Relaxed structures from a DFT study of In on Al's site near the interface of amorphous Al2O3 on amorphous InGa3Zn2O8

They can include metastable forms and reference structures, such as a clean host or a free molecule. Learned potentials proposed many of the starting structures, and made any amorphous part.

A periodic cell (Al51Ga30In11O158Zn20), relaxed in r2SCAN:
270
Lattice="11 0 0 0 11 0 0 0 25.3497" pbc="T T T"
O 7.881 9.369 0.229
Ga 8.336 3.901 0.261
O 0.298 9.979 0.288
In 2.559 3.893 0.508
Zn 7.515 0.293 0.667
Zn 3.611 0.696 0.697
O 5.671 7.196 0.756
Ga 9.612 9.128 0.944
Ga 5.573 5.254 0.973
Ga 3.44 7.348 1.018
O 9.086 5.452 1.089
O 5.817 3.189 1.209
O 3.736 5.479 1.246
O 1.561 7.863 1.266
In 0.11 6.274 1.447
O 8.95 2.821 1.63
O 3.035 2.284 1.732
Zn 10.899 2.903 1.741
O 0.375 1.018 1.809
O 3.315 10.14 1.75
Zn 1.449 9.816 1.925
O 8.992 10.568 2.145
O 6.279 0.345 2.186
O 0.795 4.448 2.406
O 9.869 7.827 2.366
Ga 6.047 2.089 2.625
Zn 8.337 6.383 2.726
O 6.07 5.499 2.812
O 3.974 7.839 2.783
O 7.301 7.985 3.131
Ga 10.28 0.396 3.186
Zn 8.702 3.647 3.323
Ga 5.659 7.28 3.331
Ga 2.843 2.006 3.507
Ga 3.88 9.864 3.459
In 7.306 10.008 3.468
O 0.381 9.865 3.637
O 0.941 6.724 3.824
O 4.665 2.549 3.882
Zn 4.786 4.586 3.892
O 7.274 2.437 3.969
Ga 10.718 8.108 3.998
Ga 1.29 4.803 4.134
O 2.893 0.337 4.171
O 10.002 1.893 4.292
O 8.744 5.244 4.297
Zn 2.805 7.141 4.283
O 5.443 9.771 4.414
O 1.781 2.938 4.642
O 3.122 5.229 4.678
O 8.681 10.687 4.936
O 2.962 8.899 5.04
Ga 8.316 1.521 5.239
O 5.184 7.217 5.163
Zn 1.626 10.344 5.158
Ga 5.514 2.461 5.573
O 5.914 4.274 5.62
O 10.059 8.002 5.673
Zn 10.707 2.916 5.893
O 0.539 4.707 5.864
Ga 4.631 8.842 5.977
O 6.667 1.151 6.148
In 7.814 5.008 6.207
Zn 4.8 5.858 6.408
O 8.762 2.874 6.516
In 2.453 3.842 6.574
Zn 10.754 6.327 6.639
In 9.135 9.582 6.713
O 0.556 10.291 6.705
O 4.075 2.437 6.752
O 4.54 10.437 6.998
O 7.103 9.164 7.221
Ga 6.313 10.805 7.405
O 0.956 2.448 7.462
O 9.187 5.734 7.503
O 1.358 7.047 7.479
O 6.314 6.009 7.653
Zn 1.505 0.576 7.782
O 3.651 5.088 7.757
O 4.221 8.039 7.79
Ga 0.861 8.735 7.779
O 8.868 0.259 8.095
Ga 4.452 1.912 8.466
In 8.036 2.219 8.494
O 10.124 8.833 8.483
O 6.13 1.159 8.721
Zn 2.897 6.701 8.725
Ga 3.864 9.777 8.678
In 6.186 7.818 8.78
O 3.152 0.732 8.898
Ga 5.443 4.829 8.943
O 2.031 9.532 8.903
O 7.12 3.995 9.094
Ga 0.368 2.731 9.231
Zn 8.764 5.13 9.271
O 9.65 3.222 9.545
O 5.496 9.699 9.63
O 0.253 0.87 9.731
O 4.502 3.293 9.671
O 1.615 3.954 9.823
Ga 9.588 10.939 9.807
Ga 9.512 7.899 9.932
O 4.85 6.298 9.964
O 7.787 7.308 9.983
Zn 1.92 0.037 10.373
O 10.07 6.221 10.38
Zn 6.298 0.232 10.58
O 8.204 1.006 10.575
O 2.106 6.924 10.626
Ga 3.081 3.34 10.827
O 9.792 9.473 10.993
In 0.75 5.388 11.198
O 3.012 9.794 11.313
O 2.447 1.742 11.506
In 9.151 2.597 11.679
Zn 7.847 6.305 11.741
Ga 4.431 6.363 11.767
Ga 2.197 8.292 11.894
O 3.52 4.672 12.042
O 5.303 1.021 12.055
O 0 3.523 12.061
O 8.194 4.454 12.133
O 6.08 6.893 12.409
Zn 3.666 0.158 12.531
O 10.274 1.044 12.806
Ga 1.048 1.541 12.762
Ga 9.85 9.114 12.847
O 3.497 7.476 12.973
O 8.505 7.834 12.967
O 0.627 8.338 12.989
O 0.647 5.65 13.296
Ga 6.175 1.859 13.4
O 1.944 0.042 13.475
Ga 6.74 8.237 13.531
O 8.019 2.102 13.617
O 5.98 3.671 13.658
Al 0.15 4.061 13.841
Zn 4.099 4.117 13.763
Al 7.82 4.084 13.821
O 6.57 10.033 13.766
O 1.367 2.778 14.028
Al 0.704 7.074 14.271
O 9.704 10.021 14.439
Ga 9.438 0.937 14.575
O 9.527 4.011 14.579
O 7.498 5.597 14.787
Al 3.751 7.51 14.813
O 4.199 5.703 14.995
O 5.512 1.354 15.111
O 5.773 7.61 15.08
O 3.391 9.317 15.074
Al 2.013 10.47 15.116
O 2.098 6.828 15.26
O 10.341 7.284 15.336
Al 6.482 10.839 15.305
O 3.303 3.429 15.506
Al 5.873 5.784 15.605
Al 8.778 6.495 15.72
Al 1.503 2.505 15.8
O 0.828 4.301 15.843
Al 2.534 5.142 15.826
O 8.072 0.368 15.909
O 10.56 1.901 15.874
Al 9.959 9 15.948
O 2.324 0.944 16.026
O 0.696 9.652 16.025
O 8.277 8.216 16.079
Al 4.803 2.688 16.162
Al 9.848 3.564 16.363
O 5.836 4.117 16.463
O 5.762 9.803 16.51
Al 6.608 8.21 16.727
Al 4.093 9.369 16.721
O 8.148 2.871 16.933
O 9.043 5.184 16.923
O 4.086 7.651 16.981
O 6.721 6.364 17.16
Al 7.357 4.416 17.339
Al 8.028 1.213 17.473
O 2.624 5.32 17.567
O 2.941 10.19 17.646
O 4.369 1.939 17.66
O 1.614 2.573 17.733
Al 1.187 9.623 17.758
Al 2.741 1.02 17.901
Al 2.925 6.984 18.123
O 10.253 9.139 18.108
O 10.398 3.487 18.188
O 1.45 7.949 18.217
O 6.604 0.62 18.33
Al 1.293 4.336 18.335
O 9.435 0.837 18.477
Al 0.001 1.811 18.506
O 6.91 8.529 18.454
O 0.97 0.219 18.554
O 0.223 5.716 18.715
Al 9.522 5.065 18.925
Al 7.308 6.825 18.918
O 9.061 6.868 19.015
Al 10.811 7.455 18.958
O 7.564 4.755 19.062
Al 5.193 1.559 19.214
Al 6.44 10.048 19.37
Al 9.531 10.276 19.355
O 4.782 9.329 19.625
O 3.42 0.946 19.67
O 3.556 6.798 19.736
O 2.1 4.197 19.984
O 6.033 6.418 20.081
O 0.576 1.914 20.21
O 6.02 2.864 20.179
O 8.027 10.099 20.221
Al 1.09 0.166 20.455
Al 6.182 4.669 20.516
O 5.705 0.411 20.587
Al 4.986 7.822 20.622
O 2.182 9.736 20.586
O 9.707 4.798 20.691
O 0.195 7.555 20.689
Al 3.871 10.475 20.666
Al 3.035 5.502 20.783
O 10.524 10.373 20.778
Al 1.485 3.02 21.17
O 4.452 4.629 21.41
Al 6.61 1.667 21.545
Al 0.097 5.839 21.455
Al 1.789 8.169 21.54
O 6.351 8.557 21.582
O 1.867 6.28 21.841
O 8.317 2.248 21.857
O 3.677 8.177 21.887
Al 7.671 9.6 21.899
Al 8.801 4.014 21.975
O 7.228 4.853 22.023
O 0.526 4.062 22.144
O 1.114 0.44 22.255
O 2.802 2.472 22.264
O 3.981 10.919 22.496
Al 10.719 10.246 22.603
Al 4.233 3.426 22.693
O 7.067 0.118 22.771
O 9.183 9.128 22.751
O 5.713 2.475 22.87
O 10.083 6.1 22.927
Al 2.575 0.852 23.048
O 0.903 8.871 23.061
Al 6.684 5.78 23.443
Al 8.707 1.687 23.539
O 5.104 6.387 23.48
Al 4.292 7.898 23.488
Al 5.437 10.781 23.538
Al 9.388 7.553 23.595
O 9.151 3.572 23.795
O 10.084 0.61 23.904
O 7.706 7.124 24.015
In 0.061 4.435 24.055
O 5.47 9.123 24.148
O 4.123 3.506 24.459
O 2.164 0.644 24.712
O 2.974 8.03 24.656
Al 5.753 2.575 24.781
Al 1.151 8.445 24.821
O 5.173 0.848 24.918
O 7.564 1.91 24.886
O 6.732 4.624 24.854
O 10.371 7.77 25.057
Al 6.68 8.188 25.059
O 0.624 2.739 25.214
O 1.299 5.49 25.218
Al 0.471 0.852 25.269

A periodic cell (Al51Ga30In11O158Zn20), relaxed in r2SCAN:
270
Lattice="11 0 0 0 11 0 0 0 25.3497" pbc="T T T"
Ga 8.333 3.885 0.247
O 7.876 9.362 0.227
O 0.298 9.97 0.278
In 2.557 3.886 0.496
Zn 7.502 0.287 0.654
Zn 3.61 0.696 0.691
O 5.678 7.185 0.759
Ga 9.609 9.123 0.94
Ga 5.573 5.247 0.967
Ga 3.429 7.337 1.018
O 9.073 5.443 1.082
O 5.806 3.185 1.202
O 3.734 5.47 1.243
O 1.554 7.853 1.267
In 0.097 6.265 1.439
O 8.95 2.813 1.623
O 3.03 2.284 1.73
Zn 10.9 2.896 1.736
O 0.375 1.01 1.8
O 3.311 10.143 1.75
Zn 1.446 9.811 1.917
O 8.99 10.562 2.14
O 6.275 0.342 2.181
O 0.777 4.448 2.411
O 9.865 7.821 2.366
Ga 6.042 2.087 2.618
Zn 8.33 6.382 2.714
O 6.067 5.492 2.809
O 3.971 7.838 2.777
O 7.296 7.982 3.132
Ga 10.28 0.391 3.176
Zn 8.697 3.652 3.306
Ga 5.655 7.274 3.319
Ga 2.837 2.006 3.504
Ga 3.877 9.868 3.458
In 7.302 10.005 3.459
O 0.379 9.861 3.634
O 0.942 6.724 3.833
O 4.662 2.546 3.879
Zn 4.778 4.582 3.882
O 7.272 2.439 3.959
Ga 10.717 8.105 3.995
Ga 1.285 4.805 4.134
O 2.89 0.34 4.173
O 10.005 1.885 4.286
O 8.745 5.245 4.286
Zn 2.807 7.141 4.28
O 5.44 9.779 4.414
O 1.776 2.938 4.642
O 3.12 5.226 4.675
O 8.671 10.686 4.93
O 2.959 8.9 5.036
Ga 8.318 1.524 5.226
O 5.179 7.22 5.154
Zn 1.621 10.342 5.154
Ga 5.511 2.463 5.568
O 5.913 4.275 5.612
O 10.064 8.006 5.675
Zn 10.714 2.911 5.883
O 0.54 4.708 5.867
Ga 4.628 8.844 5.971
O 6.67 1.162 6.149
In 7.817 5.01 6.193
Zn 4.804 5.856 6.396
O 8.764 2.881 6.499
In 2.453 3.841 6.574
Zn 10.756 6.328 6.636
In 9.134 9.586 6.703
O 0.559 10.294 6.708
O 4.077 2.437 6.753
O 4.538 10.441 6.998
O 7.104 9.167 7.224
Ga 6.312 10.808 7.392
O 0.955 2.448 7.46
O 9.181 5.746 7.493
O 1.344 7.053 7.503
O 6.315 6.011 7.646
Zn 1.51 0.58 7.784
O 3.655 5.091 7.75
O 4.221 8.044 7.784
Ga 0.857 8.745 7.788
O 8.872 0.268 8.073
Ga 4.457 1.912 8.466
In 8.031 2.218 8.468
O 10.118 8.87 8.499
O 6.131 1.151 8.72
Zn 2.908 6.71 8.711
Ga 3.865 9.78 8.678
In 6.187 7.816 8.776
O 3.153 0.738 8.909
Ga 5.444 4.83 8.934
O 2.032 9.538 8.911
O 7.119 3.991 9.089
Ga 0.363 2.734 9.23
Zn 8.764 5.13 9.257
O 9.639 3.215 9.522
O 5.488 9.687 9.638
O 0.254 0.871 9.727
O 4.506 3.294 9.67
O 1.626 3.957 9.801
Ga 9.598 10.918 9.779
Ga 9.51 7.902 9.935
O 4.852 6.298 9.956
O 7.79 7.297 9.979
Zn 1.919 0.051 10.383
O 10.087 6.224 10.351
Zn 6.3 0.219 10.577
O 8.208 0.977 10.562
O 2.135 6.941 10.627
Ga 3.084 3.345 10.82
O 9.797 9.471 11
In 0.776 5.412 11.158
O 3.004 9.81 11.33
O 2.445 1.763 11.531
In 9.126 2.572 11.649
Zn 7.838 6.297 11.738
Ga 4.423 6.372 11.756
Ga 2.201 8.303 11.909
O 5.305 1.024 12.046
O 10.988 3.519 11.969
O 3.506 4.682 12.037
O 8.222 4.452 12.138
O 6.075 6.892 12.399
Zn 3.672 0.166 12.541
O 10.282 1.08 12.825
Ga 1.062 1.561 12.799
Ga 9.847 9.103 12.85
O 3.499 7.476 12.978
O 8.502 7.826 12.96
O 0.63 8.331 12.996
O 0.609 5.644 13.273
Ga 6.17 1.865 13.393
O 1.949 0.067 13.491
Ga 6.738 8.233 13.525
O 8.015 2.108 13.611
O 5.979 3.679 13.636
Al 0.057 4.049 13.69
Zn 4.101 4.132 13.756
Al 7.819 4.078 13.82
O 6.569 10.031 13.754
O 1.291 2.849 14.061
Al 0.695 7.056 14.27
O 9.709 10.019 14.436
Ga 9.439 0.937 14.583
O 9.542 4.013 14.584
O 7.503 5.593 14.78
Al 3.749 7.502 14.82
O 4.208 5.701 14.998
O 5.508 1.354 15.099
O 5.777 7.608 15.073
O 3.381 9.313 15.066
Al 2.009 10.472 15.127
O 2.093 6.794 15.247
O 10.337 7.276 15.337
Al 6.483 10.839 15.293
O 3.298 3.425 15.488
Al 5.88 5.78 15.603
Al 8.772 6.491 15.73
Al 1.468 2.506 15.831
O 8.071 0.364 15.901
O 10.555 1.893 15.884
Al 2.555 5.129 15.853
O 2.316 0.953 16.021
Al 9.959 8.995 15.951
O 0.693 9.648 16.026
O 0.856 4.283 16.089
O 8.275 8.216 16.074
Al 4.795 2.683 16.156
Al 9.867 3.563 16.381
O 5.838 4.109 16.451
O 5.761 9.805 16.496
Al 6.604 8.209 16.721
Al 4.093 9.376 16.71
O 8.147 2.859 16.922
O 9.037 5.172 16.921
O 4.089 7.659 16.967
O 6.723 6.361 17.153
Al 7.357 4.398 17.337
Al 8.03 1.204 17.471
O 2.692 5.327 17.586
O 2.936 10.192 17.633
O 4.367 1.933 17.654
O 1.607 2.526 17.772
Al 1.185 9.614 17.76
Al 2.737 1.016 17.909
Al 2.944 6.992 18.129
O 10.248 9.12 18.096
O 10.367 3.459 18.215
Al 1.272 4.342 18.225
O 1.459 7.944 18.213
O 6.603 0.611 18.324
O 6.907 8.526 18.446
O 9.431 0.816 18.479
Al 10.996 1.798 18.536
O 0.958 0.192 18.575
O 0.207 5.713 18.658
Al 9.522 5.054 18.924
Al 7.305 6.821 18.913
Al 10.812 7.439 18.944
O 9.055 6.86 19.018
O 7.555 4.745 19.058
Al 5.192 1.548 19.208
Al 6.44 10.042 19.368
Al 9.531 10.255 19.354
O 4.785 9.321 19.627
O 3.431 0.933 19.666
O 3.558 6.812 19.747
O 2.065 4.208 19.942
O 6.033 6.415 20.078
O 0.564 1.886 20.238
O 6.017 2.857 20.17
O 8.025 10.081 20.219
Al 1.08 0.142 20.468
Al 6.177 4.663 20.506
O 5.713 0.403 20.585
Al 4.984 7.816 20.63
O 2.185 9.723 20.586
O 9.71 4.795 20.69
O 0.204 7.532 20.674
Al 3.871 10.465 20.668
Al 3.021 5.488 20.752
O 10.517 10.345 20.783
Al 1.484 3.029 21.137
O 4.441 4.619 21.388
Al 6.607 1.666 21.536
Al 0.105 5.828 21.456
Al 1.794 8.153 21.535
O 6.348 8.549 21.594
O 8.313 2.242 21.846
O 1.877 6.27 21.838
O 3.678 8.182 21.894
Al 7.67 9.592 21.899
Al 8.797 4.007 21.967
O 7.223 4.845 22.015
O 0.536 4.06 22.138
O 2.793 2.462 22.24
O 1.111 0.403 22.268
O 3.983 10.919 22.495
Al 10.715 10.223 22.608
Al 4.222 3.417 22.675
O 7.075 0.114 22.776
O 9.178 9.114 22.756
O 5.707 2.47 22.86
O 10.088 6.092 22.927
Al 2.571 0.849 23.041
O 0.895 8.842 23.058
Al 6.679 5.77 23.436
Al 8.695 1.669 23.527
O 5.101 6.38 23.48
Al 4.29 7.892 23.491
Al 5.438 10.776 23.536
Al 9.386 7.538 23.595
O 9.149 3.563 23.784
O 10.076 0.6 23.903
In 0.061 4.422 24.045
O 7.704 7.11 24.015
O 5.467 9.118 24.153
O 4.113 3.496 24.443
O 2.166 0.648 24.709
O 2.972 8.021 24.66
Al 5.748 2.576 24.769
O 6.724 4.609 24.844
Al 1.147 8.429 24.819
O 5.176 0.845 24.915
O 7.56 1.91 24.88
O 10.364 7.76 25.061
Al 6.679 8.178 25.055
O 0.62 2.732 25.21
O 1.292 5.481 25.217
Al 0.468 0.846 25.259

A periodic cell (Al51Ga30In11O158Zn20, charge -1, net moment 1 μB), relaxed in r2SCAN:
270
Lattice="11 0 0 0 11 0 0 0 25.3497" pbc="T T T"
O 7.849 9.341 0.217
Ga 8.354 4.072 0.292
O 0.302 9.98 0.306
In 2.532 3.878 0.528
Zn 7.449 0.265 0.62
Zn 3.582 0.69 0.697
O 5.575 7.17 0.67
Ga 5.532 5.23 0.971
Ga 3.43 7.334 1.032
Ga 9.589 9.149 0.951
O 9.047 5.589 1.134
O 5.762 3.188 1.191
O 3.697 5.46 1.273
O 1.551 7.86 1.274
In 0.091 6.285 1.447
O 8.912 2.922 1.616
O 3.011 2.261 1.736
Zn 10.857 2.927 1.712
O 3.297 10.125 1.743
O 0.334 1.043 1.808
Zn 1.433 9.804 1.95
O 8.965 10.593 2.118
O 6.242 0.351 2.171
O 0.781 4.458 2.395
O 9.868 7.876 2.376
Ga 6.032 2.1 2.608
O 6.046 5.516 2.799
Zn 8.332 6.449 2.775
O 3.965 7.837 2.79
O 7.25 8.026 3.065
Ga 10.246 0.41 3.19
Zn 8.683 3.69 3.34
Ga 5.642 7.284 3.363
Ga 2.831 2.013 3.514
Ga 3.873 9.87 3.454
In 7.285 10.04 3.459
O 0.372 9.894 3.646
O 0.921 6.735 3.818
O 7.261 2.459 3.943
O 4.652 2.563 3.873
Zn 4.765 4.595 3.884
Ga 10.717 8.133 4.006
Ga 1.276 4.809 4.128
O 2.895 0.342 4.169
O 9.981 1.937 4.269
O 8.728 5.29 4.315
Zn 2.781 7.151 4.288
O 5.431 9.777 4.416
O 1.768 2.951 4.64
O 3.106 5.246 4.677
O 8.693 10.718 4.897
O 2.952 8.905 5.04
Ga 8.303 1.552 5.221
O 5.197 7.23 5.184
Zn 1.626 10.362 5.165
Ga 5.495 2.479 5.567
O 5.901 4.29 5.609
O 10.053 8.023 5.679
Zn 10.696 2.928 5.888
O 0.521 4.726 5.856
Ga 4.621 8.855 5.983
O 6.651 1.155 6.109
In 7.807 5.035 6.219
Zn 4.798 5.855 6.408
O 8.738 2.91 6.5
In 2.438 3.863 6.583
Zn 10.745 6.343 6.632
In 9.134 9.618 6.697
O 0.556 10.31 6.713
O 4.06 2.448 6.751
O 4.53 10.454 7.001
O 7.1 9.182 7.207
Ga 6.31 10.825 7.38
O 0.941 2.465 7.453
O 9.18 5.777 7.519
O 1.332 7.068 7.502
O 6.318 6.018 7.654
Zn 1.525 0.607 7.762
O 3.65 5.106 7.766
O 4.22 8.054 7.788
Ga 0.85 8.762 7.794
O 8.866 0.293 8.064
Ga 4.452 1.926 8.463
In 8.031 2.241 8.477
O 10.113 8.91 8.52
O 6.132 1.17 8.706
Zn 2.9 6.728 8.705
Ga 3.866 9.791 8.685
In 6.197 7.836 8.768
O 3.149 0.749 8.911
Ga 5.45 4.843 8.948
O 2.035 9.536 8.919
O 7.124 4.012 9.132
Ga 0.364 2.741 9.227
Zn 8.774 5.136 9.271
O 9.644 3.236 9.533
O 5.49 9.7 9.64
O 0.25 0.885 9.741
O 4.512 3.303 9.676
O 1.627 3.967 9.805
Ga 9.602 10.916 9.766
Ga 9.509 7.923 9.945
O 4.867 6.322 9.96
O 7.781 7.346 10.008
Zn 1.904 0.045 10.369
O 10.059 6.242 10.4
Zn 6.322 0.226 10.56
O 8.217 0.982 10.566
O 2.122 6.953 10.619
Ga 3.086 3.359 10.818
O 9.812 9.482 11.024
In 0.771 5.422 11.153
O 3.015 9.821 11.319
O 2.464 1.772 11.538
In 9.137 2.578 11.646
Zn 7.869 6.305 11.735
Ga 4.453 6.382 11.751
Ga 2.206 8.315 11.889
O 5.334 1.038 12.038
O 10.997 3.527 11.978
O 3.526 4.699 12.034
O 8.235 4.458 12.156
O 6.1 6.881 12.429
Zn 3.687 0.198 12.497
O 10.295 1.089 12.848
Ga 1.077 1.556 12.792
Ga 9.868 9.111 12.862
O 3.517 7.491 12.959
O 8.531 7.82 13.002
O 0.656 8.343 13.012
O 0.637 5.649 13.285
Ga 6.197 1.868 13.387
O 1.977 0.062 13.481
Ga 6.764 8.234 13.534
O 8.036 2.121 13.629
O 5.996 3.68 13.673
Al 0.079 4.055 13.691
Zn 4.12 4.146 13.742
Al 7.837 4.083 13.832
O 6.587 10.029 13.764
O 1.3 2.842 14.061
Al 0.727 7.065 14.275
O 9.728 10.027 14.455
Ga 9.458 0.946 14.593
O 9.566 4.021 14.598
O 7.528 5.601 14.795
Al 3.775 7.503 14.774
O 4.234 5.714 15.001
O 5.533 1.356 15.093
O 5.792 7.615 15.093
O 3.414 9.288 15.092
Al 2.059 10.473 15.111
O 2.13 6.811 15.255
O 10.373 7.29 15.348
Al 6.497 10.841 15.297
O 3.326 3.441 15.475
Al 5.905 5.794 15.614
Al 8.802 6.511 15.717
Al 1.514 2.517 15.816
O 8.081 0.385 15.9
O 10.578 1.898 15.928
Al 2.588 5.145 15.861
O 2.367 0.959 15.994
Al 9.993 9.005 15.958
O 0.738 9.657 16.013
Al 4.84 2.71 16.124
O 0.889 4.3 16.076
O 8.302 8.225 16.095
Al 9.893 3.585 16.379
O 5.87 4.133 16.461
O 5.79 9.804 16.51
Al 6.627 8.206 16.742
Al 4.127 9.35 16.733
O 8.172 2.886 16.945
O 9.073 5.208 16.927
O 4.158 7.653 17.079
O 6.763 6.367 17.171
Al 7.388 4.436 17.348
Al 8.039 1.219 17.467
O 4.428 1.975 17.626
O 2.719 5.318 17.599
O 2.997 10.229 17.633
O 1.637 2.528 17.721
Al 1.252 9.646 17.73
Al 2.797 1.058 17.881
O 10.283 9.126 18.084
O 10.413 3.492 18.196
Al 1.263 4.335 18.196
Al 2.975 6.967 18.186
O 1.529 7.99 18.214
O 6.624 0.604 18.321
Al 0.013 1.789 18.438
O 0.982 0.199 18.533
O 9.438 0.804 18.462
O 6.917 8.524 18.47
O 0.238 5.778 18.576
Al 9.569 5.114 18.89
Al 10.889 7.487 18.906
Al 7.337 6.826 18.955
O 7.637 4.796 19.066
O 9.11 6.932 19.093
Al 5.253 1.596 19.186
Al 9.513 10.246 19.344
Al 6.428 10.033 19.375
O 3.486 1.021 19.622
O 4.767 9.296 19.686
O 1.942 4.114 19.91
O 3.453 6.724 19.855
O 0.517 1.873 20.148
O 6.01 6.381 20.065
O 6.128 2.846 20.169
O 8.014 10.072 20.238
Al 1.038 0.193 20.43
Al 6.245 4.638 20.546
O 5.704 0.415 20.561
O 9.838 4.885 20.645
O 2.243 9.87 20.558
Al 3.934 10.594 20.629
O 0.481 7.55 20.663
Al 4.934 7.756 20.665
Al 2.94 5.315 20.778
O 10.536 10.278 20.756
Al 1.24 3.053 21.183
O 4.439 4.538 21.349
Al 0.047 5.992 21.408
Al 1.818 8.461 21.54
Al 6.639 1.635 21.602
O 6.312 8.487 21.601
O 3.54 8.073 21.938
Al 7.608 9.569 21.913
O 8.334 2.222 21.964
Al 9.046 3.936 21.974
O 7.366 4.814 22
O 1.661 5.515 22.007
O 1.051 0.441 22.233
O 10.867 3.356 22.236
O 2.635 2.559 22.282
O 3.923 10.968 22.469
Al 10.66 10.29 22.624
O 6.943 0.046 22.73
Al 4.163 3.409 22.684
O 9.154 9.129 22.75
O 5.653 2.46 22.852
O 10.101 6.147 22.892
Al 2.5 0.901 23.025
O 0.892 8.918 23.06
O 5.128 6.341 23.34
Al 6.72 5.731 23.396
Al 4.267 7.817 23.509
Al 5.361 10.761 23.535
Al 9.361 7.557 23.615
Al 8.819 1.843 23.663
In 0.216 4.423 23.908
O 10.087 0.62 23.961
O 9.146 3.671 23.965
O 7.689 7.106 24.01
O 5.41 9.091 24.13
O 4.088 3.495 24.452
O 2.147 0.628 24.691
O 2.939 7.974 24.653
Al 5.743 2.555 24.764
Al 1.138 8.453 24.84
O 5.133 0.831 24.913
O 7.52 1.854 24.858
O 6.704 4.641 24.859
O 10.364 7.792 25.048
Al 6.644 8.169 25.042
O 0.653 2.75 25.216
O 1.271 5.492 25.208
Al 0.475 0.859 25.295
